Calculated properties

schiavinatoite (BNbO$_{4}$)
functional: SevenNet-l3i5 (machine-learned potential)
lowest optical phonon frequency at Γ (imaginary shown as negative): 141.9 cm-1